{"compound": "SbP3", "space_group": "R3, #146", "method": "LAK", "threshold energy for strong absorption (10 per micrometer) [eV]": 1.534, "spectral reflectance at 589 nm [%]": 41.04, "refractive index at 589 nm": 4.330, "extinction coefficient κ (λ = 589 nm)": 0.984, "refractive index at 193 nm": 1.741, "extinction coefficient κ (λ = 193 nm)": 2.567}
{"compound": "alpha-Mg2C3", "system": "at 3 GPa", "method": "HSE06 hybrid DFT", "threshold energy for strong absorption (10 per micrometer) [eV]": 3.854, "spectral reflectance at 589 nm [%]": 17.52, "refractive index at 589 nm": 2.440, "extinction coefficient κ (λ = 589 nm)": 0.000, "refractive index at 193 nm": 1.661, "extinction coefficient κ (λ = 193 nm)": 1.552}
{"compound": "NaCdF3", "space_group": "Pm-3m, #221", "method": "DFT-LDA", "threshold energy for strong absorption (10 per micrometer) [eV]": 4.501, "spectral reflectance at 589 nm [%]": 4.456, "refractive index at 589 nm": 1.535, "extinction coefficient κ (λ = 589 nm)": 0.000, "refractive index at 193 nm": 1.372, "extinction coefficient κ (λ = 193 nm)": 0.500}
{"compound": "Mg3BN3", "space_group": "P4/mmm", "system": "+2% biaxial strain in the (001) plane, other dimensions held", "method": "mBJ", "threshold energy for strong absorption (10 per micrometer) [eV]": 4.441, "spectral reflectance at 589 nm [%]": 11.67, "refractive index at 589 nm": 2.037, "extinction coefficient κ (λ = 589 nm)": 0.032, "refractive index at 193 nm": 2.335, "extinction coefficient κ (λ = 193 nm)": 0.569}
{"compound": "CsAgC2", "space_group": "P42/mmc, #131", "method": "DFT (PBEsol)", "threshold energy for strong absorption (10 per micrometer) [eV]": 2.892, "spectral reflectance at 589 nm [%]": 13.21, "refractive index at 589 nm": 2.142, "extinction coefficient κ (λ = 589 nm)": 0.000, "refractive index at 193 nm": 1.710, "extinction coefficient κ (λ = 193 nm)": 0.613}
{"compound": "InSiTe3", "space_group": "P-31m, #162", "method": "r2SCAN+D3(BJ)", "threshold energy for strong absorption (10 per micrometer) [eV]": 1.590, "spectral reflectance at 589 nm [%]": 37.38, "refractive index at 589 nm": 3.927, "extinction coefficient κ (λ = 589 nm)": 0.899, "refractive index at 193 nm": 1.359, "extinction coefficient κ (λ = 193 nm)": 2.608}
{"compound": "CsSrBr3", "space_group": "P4/mbm, #127", "method": "HSE06 hybrid DFT", "threshold energy for strong absorption (10 per micrometer) [eV]": 6.604, "spectral reflectance at 589 nm [%]": 6.404, "refractive index at 589 nm": 1.678, "extinction coefficient κ (λ = 589 nm)": 0.000, "refractive index at 193 nm": 2.175, "extinction coefficient κ (λ = 193 nm)": 0.112}
{"compound": "cubic perovskite PbZrO3", "method": "TPSS", "threshold energy for strong absorption (10 per micrometer) [eV]": 3.277, "spectral reflectance at 589 nm [%]": 22.90, "refractive index at 589 nm": 2.835, "extinction coefficient κ (λ = 589 nm)": 0.000, "refractive index at 193 nm": 2.277, "extinction coefficient κ (λ = 193 nm)": 2.070, "measured": "PbZrO3 (Pbam): refractive index = 2.18 (at 589 nm, middle principal value)"}
{"compound": "B2 SrTe", "method": "DFT-LDA", "threshold energy for strong absorption (10 per micrometer) [eV]": 1.598, "spectral reflectance at 589 nm [%]": 30.65, "refractive index at 589 nm": 3.281, "extinction coefficient κ (λ = 589 nm)": 0.772, "refractive index at 193 nm": 1.410, "extinction coefficient κ (λ = 193 nm)": 2.347, "measured": "SrTe (Fm-3m): refractive index = 2.408 (at 589 nm)"}
{"compound": "InPS3", "space_group": "Immm, #71", "method": "HSE06 hybrid DFT", "threshold energy for strong absorption (10 per micrometer) [eV]": 3.583, "spectral reflectance at 589 nm [%]": 18.90, "refractive index at 589 nm": 2.538, "extinction coefficient κ (λ = 589 nm)": 0.000, "refractive index at 193 nm": 1.958, "extinction coefficient κ (λ = 193 nm)": 1.537}
{"compound": "TiGeO4", "space_group": "I-4, #82", "system": "same cell size and shape as SiGeO4", "method": "CAM-B3LYP", "threshold energy for strong absorption (10 per micrometer) [eV]": 9.872, "spectral reflectance at 589 nm [%]": 5.266, "refractive index at 589 nm": 1.596, "extinction coefficient κ (λ = 589 nm)": 0.000, "refractive index at 193 nm": 1.717, "extinction coefficient κ (λ = 193 nm)": 0.000}
{"compound": "Na2CdBr4", "space_group": "Cmmm, #65", "system": "-0.75% [001] uniaxial strain", "method": "HSE06 hybrid DFT", "threshold energy for strong absorption (10 per micrometer) [eV]": 5.322, "spectral reflectance at 589 nm [%]": 7.721, "refractive index at 589 nm": 1.770, "extinction coefficient κ (λ = 589 nm)": 0.000, "refractive index at 193 nm": 2.129, "extinction coefficient κ (λ = 193 nm)": 0.521}
{"compound": "Pb2SnHf3O9", "space_group": "Cmmm, #65", "system": "same cell size and shape as Pb2SnTi3O9", "method": "DFT (PBEsol)", "threshold energy for strong absorption (10 per micrometer) [eV]": 3.143, "spectral reflectance at 589 nm [%]": 25.07, "refractive index at 589 nm": 2.996, "extinction coefficient κ (λ = 589 nm)": 0.158, "refractive index at 193 nm": 2.532, "extinction coefficient κ (λ = 193 nm)": 1.782}
{"compound": "In4AlP4Sb", "space_group": "Imm2, #44", "method": "HSE06 hybrid DFT", "threshold energy for strong absorption (10 per micrometer) [eV]": 2.529, "spectral reflectance at 589 nm [%]": 30.64, "refractive index at 589 nm": 3.457, "extinction coefficient κ (λ = 589 nm)": 0.270, "refractive index at 193 nm": 1.459, "extinction coefficient κ (λ = 193 nm)": 2.608}
{"compound": "KBa2O6Br", "space_group": "R-3, #148", "system": "same cell size and shape as KBa2O6I", "method": "r2SCAN50", "threshold energy for strong absorption (10 per micrometer) [eV]": 7.928, "spectral reflectance at 589 nm [%]": 6.508, "refractive index at 589 nm": 1.685, "extinction coefficient κ (λ = 589 nm)": 0.000, "refractive index at 193 nm": 1.821, "extinction coefficient κ (λ = 193 nm)": 0.000}
{"compound": "Be6CdHgSe8", "space_group": "F-43m, #216", "method": "TPSSh", "threshold energy for strong absorption (10 per micrometer) [eV]": 3.687, "spectral reflectance at 589 nm [%]": 19.92, "refractive index at 589 nm": 2.612, "extinction coefficient κ (λ = 589 nm)": 0.000, "refractive index at 193 nm": 3.367, "extinction coefficient κ (λ = 193 nm)": 2.017}
{"compound": "Ga2Al4P5As", "space_group": "P3m1, #156", "system": "(0001) in-plane biaxial strain of -4.5%, no out-of-plane cell relaxation", "method": "DFT (PBEsol)", "threshold energy for strong absorption (10 per micrometer) [eV]": 3.153, "spectral reflectance at 589 nm [%]": 30.95, "refractive index at 589 nm": 3.508, "extinction coefficient κ (λ = 589 nm)": 0.012, "refractive index at 193 nm": 1.369, "extinction coefficient κ (λ = 193 nm)": 2.934}
{"compound": "CuBSSe", "space_group": "Cc", "system": "+1.6% biaxial strain in the (100) plane, other dimensions held", "method": "HSE06 hybrid DFT", "threshold energy for strong absorption (10 per micrometer) [eV]": 3.820, "spectral reflectance at 589 nm [%]": 21.73, "refractive index at 589 nm": 2.747, "extinction coefficient κ (λ = 589 nm)": 0.000, "refractive index at 193 nm": 2.267, "extinction coefficient κ (λ = 193 nm)": 1.710}
{"compound": "SnZrTi2O8", "space_group": "P422, #89", "method": "DFT (PBEsol)", "threshold energy for strong absorption (10 per micrometer) [eV]": 3.412, "spectral reflectance at 589 nm [%]": 22.06, "refractive index at 589 nm": 2.764, "extinction coefficient κ (λ = 589 nm)": 0.132, "refractive index at 193 nm": 2.320, "extinction coefficient κ (λ = 193 nm)": 1.941}
{"compound": "BeCd3TeS3", "space_group": "Amm2, #38", "system": "same cell size and shape as BeHg3TeS3", "method": "DFT (PBEsol)", "threshold energy for strong absorption (10 per micrometer) [eV]": 2.704, "spectral reflectance at 589 nm [%]": 24.13, "refractive index at 589 nm": 2.911, "extinction coefficient κ (λ = 589 nm)": 0.226, "refractive index at 193 nm": 1.980, "extinction coefficient κ (λ = 193 nm)": 1.951}
{"compound": "Na4Y2ScInS8", "space_group": "C2/m, #12", "system": "biaxial ε∥ = +1%, (100) plane", "method": "Hartree-Fock", "threshold energy for strong absorption (10 per micrometer) [eV]": 9.680, "spectral reflectance at 589 nm [%]": 8.152, "refractive index at 589 nm": 1.799, "extinction coefficient κ (λ = 589 nm)": 0.000, "refractive index at 193 nm": 1.962, "extinction coefficient κ (λ = 193 nm)": 0.000}
{"compound": "InB3N2P2", "space_group": "Pmm2, #25", "system": "(010) in-plane biaxial strain of +3%, no out-of-plane cell relaxation", "method": "HSE06 hybrid DFT", "threshold energy for strong absorption (10 per micrometer) [eV]": 1.256, "spectral reflectance at 589 nm [%]": 32.77, "refractive index at 589 nm": 3.091, "extinction coefficient κ (λ = 589 nm)": 1.286, "refractive index at 193 nm": 2.275, "extinction coefficient κ (λ = 193 nm)": 0.652}
{"compound": "Al3GaP4S12Se4", "space_group": "P1, #1", "method": "DFT (PBEsol)", "threshold energy for strong absorption (10 per micrometer) [eV]": 3.072, "spectral reflectance at 589 nm [%]": 23.85, "refractive index at 589 nm": 2.909, "extinction coefficient κ (λ = 589 nm)": 0.003, "refractive index at 193 nm": 1.975, "extinction coefficient κ (λ = 193 nm)": 1.876}
{"compound": "trirutile Ta2VO6", "system": "(001) in-plane biaxial strain of +3%, no out-of-plane cell relaxation", "method": "r2SCANh", "remark": "not the ground state", "threshold energy for strong absorption (10 per micrometer) [eV]": 1.910, "spectral reflectance at 589 nm [%]": 22.92, "refractive index at 589 nm": 2.655, "extinction coefficient κ (λ = 589 nm)": 0.647, "refractive index at 193 nm": 2.338, "extinction coefficient κ (λ = 193 nm)": 1.227}
{"compound": "Al3B3N3SbP2", "space_group": "P31m, #157", "method": "HSE06 hybrid DFT", "threshold energy for strong absorption (10 per micrometer) [eV]": 3.344, "spectral reflectance at 589 nm [%]": 22.81, "refractive index at 589 nm": 2.827, "extinction coefficient κ (λ = 589 nm)": 0.049, "refractive index at 193 nm": 2.506, "extinction coefficient κ (λ = 193 nm)": 1.638}